Calculated properties

Calculations on AgAuInSb (space group P3m1, #156) with r2SCAN meta-GGA yield a DOS within ~0.2 eV of EF of 0.328 states/eV per atom and a mean carrier speed at the Fermi energy of 9.574 10⁵ m/s.